First-principles data

With HSE06 on r2SCAN geometries, we obtain for an O atom (bonded to 2 Ga and 1 Zn; 3.64 Å from the defect) at interstitial H (charge -1; as H on metal; nearest metals Zn at 1.6 Å, Zn at 1.7 Å, In at 2.3 Å, Ga at 3.3 Å and Zn at 3.5 Å) in low-density amorphous InGaZnO4 (5.53 g/cm³) (remark: such values missed their lab check; a learned potential made the glass; usually not the lowest form at this charge) a ¹⁷O quadrupolar coupling constant C_Q of 5.73 MHz.

With r2SCAN meta-GGA, we obtain for an O atom (bonded to 4 Zn; 3.57 Å from the defect) at interstitial H (charge -1; as a hydroxyl; nearest metals Zn at 2.4 Å, Ga at 2.5 Å, Zn at 2.5 Å, Zn at 2.5 Å and Ga at 3.0 Å) in gallium zinc oxide (amorphous, 1 Ga per 2 Zn) (remark: such values missed their lab check; a learned potential made the glass; metals trap two of the electrons, and in HSE06 such forms are almost never as stable as charge +1) a ¹⁷O quadrupolar coupling constant C_Q of 4.82 MHz and a quadrupole asymmetry parameter η of 0.30.

With LAK on r2SCAN geometries, we obtain for an O atom (bonded to 1 In and 2 Ga; 3.17 Å from the defect) at interstitial H (charge +1; as a hydroxyl; nearest metals In at 2.5 Å, Zn at 2.5 Å, In at 2.7 Å, In at 2.7 Å and Zn at 2.7 Å) in amorphous oxide with a metal composition of In:Ga:Zn = 1:1:2 (remark: such values missed their lab check; a learned potential made the glass) a ¹⁷O quadrupolar coupling constant C_Q of 5.20 MHz.

With HSE06 on r2SCAN geometries, we obtain for an O atom (bonded to 3 In and 1 Ga; 3.37 Å from the defect) at interstitial H (charge +1; as a hydroxyl; nearest metals Ga at 2.4 Å, In at 2.7 Å, Ga at 2.8 Å, In at 2.9 Å and In at 3.1 Å) in indium gallium oxide (amorphous, 1 In per 1 Ga) (remark: such values missed their lab check; a learned potential made the glass; includes a lasting rearrangement of the glass) a ¹⁷O quadrupolar coupling constant C_Q of 1.78 MHz.

Calculations on an O atom (bonded to 2 In and 2 Zn; 2.83 Å from the defect) at an O vacancy holding two H (charge 0; as two H on metals; the missing O was bonded to 2 In and 1 Zn; nearest metals Zn at 1.9 Å, In at 2.0 Å, In at 2.1 Å, In at 3.1 Å and In at 3.4 Å) in amorphous In-Zn oxide (In:Zn = 1:1) with LAK on r2SCAN geometries (remark: such values missed their lab check; a learned potential made the glass; includes a lasting rearrangement of the glass) yield a ¹⁷O quadrupolar coupling constant C_Q of 2.47 MHz.

Calculations on an O atom (bonded to 4 In at 2.15 to 2.33 Å) in amorphous In2O3 (defect-free, quenched sample 4) with r2SCAN meta-GGA (remark: such values missed their lab check; a learned potential made the glass) yield a ¹⁷O quadrupolar coupling constant C_Q of 3.42 MHz and a quadrupole asymmetry parameter η of 0.71.

Calculations on an O atom (bonded to 2 In and 1 Zn at 1.92 to 2.16 Å) in amorphous oxide with a metal composition of In:Ga:Zn = 4:2:3 (non-defective cell, melt-quench realization 6) with HSE06 on r2SCAN geometries (remark: such values missed their lab check; a learned potential made the glass) yield a ¹⁷O quadrupolar coupling constant C_Q of 5.30 MHz.

Calculations on an O atom (bonded to 2 In and 2 Zn; 3.42 Å from the defect) at interstitial H (charge -1; as a hydroxyl; nearest metals In at 2.6 Å, Zn at 2.7 Å, In at 2.8 Å, Zn at 2.8 Å and Zn at 2.9 Å) in indium zinc oxide (amorphous, 1 In per 2 Zn) with LAK on r2SCAN geometries (remark: such values missed their lab check; a learned potential made the glass; metals trap two of the electrons, and in HSE06 such forms are almost never as stable as charge +1; includes a lasting rearrangement of the glass) yield a ¹⁷O quadrupolar coupling constant C_Q of 1.91 MHz.

With HSE06 on r2SCAN geometries, we obtain for an O atom (bonded to 2 In and 1 Ga; 2.87 Å from the defect) at interstitial H (charge -1; as H on metal; nearest metals In at 1.8 Å, In at 2.0 Å, Ga at 3.2 Å, In at 3.3 Å and Zn at 3.5 Å) in amorphous oxide with a metal composition of In:Ga:Zn = 10:1:1 (remark: such values missed their lab check; a learned potential made the glass; usually not the lowest form at this charge) a ¹⁷O quadrupolar coupling constant C_Q of 4.11 MHz.

Calculations on an O atom (bonded to 2 In and 1 Ga at 1.88 to 2.20 Å) in amorphous oxide with a metal composition of In:Ga:Zn = 2:1:1 (non-defective cell, melt-quench realization 2) with LAK on r2SCAN geometries (remark: such values missed their lab check; a learned potential made the glass) yield a ¹⁷O quadrupolar coupling constant C_Q of 4.92 MHz.

With r2SCAN meta-GGA, we obtain for an O atom (bonded to 3 In; 3.80 Å from the defect) at an O vacancy (charge +2; the missing O was bonded to 3 In; nearest metals In at 2.1 Å, In at 2.2 Å, In at 2.3 Å, In at 3.2 Å and In at 3.3 Å) in amorphous oxide with a metal composition of In:Ga:Zn = 3:1:1 (remark: such values missed their lab check; a learned potential made the glass) a ¹⁷O quadrupolar coupling constant C_Q of 5.48 MHz and a quadrupole asymmetry parameter η of 0.44.

Calculations on an O atom (bonded to 3 Ga; 1.70 Å from the defect) at interstitial H (charge -1; as a hydroxyl; nearest metals Ga at 2.5 Å, Ga at 2.6 Å, Ga at 2.6 Å, Ga at 2.6 Å and In at 2.6 Å) in amorphous oxide with a metal composition of In:Ga:Zn = 1:2:1 with r2SCAN meta-GGA (remark: such values missed their lab check; a learned potential made the glass; metals trap two of the electrons, and in HSE06 such forms are almost never as stable as charge +1) yield a ¹⁷O quadrupolar coupling constant C_Q of -4.07 MHz and a quadrupole asymmetry parameter η of 0.85.

With HSE06 on r2SCAN geometries, we obtain for an O atom (bonded to 1 Ga and 2 Zn at 1.80 to 2.13 Å) in amorphous oxide with a metal composition of In:Ga:Zn = 1:3:6 (non-defective cell, melt-quench realization 2) (remark: such values missed their lab check; a learned potential made the glass) a ¹⁷O quadrupolar coupling constant C_Q of 3.95 MHz.

Calculations on an O atom (bonded to 1 In and 2 Ga; 2.77 Å from the defect) at an O vacancy holding one H (charge -1; as H on metal; the missing O was bonded to 2 In and 1 Ga; nearest metals Ga at 1.8 Å, In at 2.2 Å, In at 2.2 Å, Ga at 3.4 Å and In at 3.5 Å) in amorphous In-Ga-Zn oxide (In:Ga:Zn = 2:3:1) with r2SCAN meta-GGA (remark: such values missed their lab check; a learned potential made the glass; it may ionize in a larger cell; metals trap two of the electrons, and in HSE06 such forms are almost never as stable as charge +1; includes a lasting rearrangement of the glass) yield a ¹⁷O quadrupolar coupling constant C_Q of 4.99 MHz and a quadrupole asymmetry parameter η of 0.86.

Calculations on an O atom (bonded to 3 In and 1 Zn; 3.90 Å from the defect) at an O vacancy holding two H (charge 0; as two H on metals; the missing O was bonded to 4 In and 1 Zn; nearest metals Zn at 1.7 Å, In at 2.4 Å, In at 2.6 Å, In at 2.7 Å and In at 2.7 Å) in amorphous In-Zn oxide (In:Zn = 5:1) with HSE06 on r2SCAN geometries (remark: such values missed their lab check; a learned potential made the glass) yield a ¹⁷O quadrupolar coupling constant C_Q of -3.47 MHz.

Calculations on an O atom (bonded to 1 In and 3 Zn; 3.33 Å from the defect) at an O vacancy (charge +2; the missing O was bonded to 2 In, 1 Ga and 1 Zn; nearest metals Ga at 2.1 Å, In at 2.3 Å, Zn at 2.5 Å, In at 2.7 Å and Ga at 3.6 Å) in amorphous In-Ga-Zn oxide (In:Ga:Zn = 1:3:2) with LAK on r2SCAN geometries (remark: such values missed their lab check; a learned potential made the glass; includes a lasting rearrangement of the glass; the sign means little, as η is near 1) yield a ¹⁷O quadrupolar coupling constant C_Q of -1.69 MHz.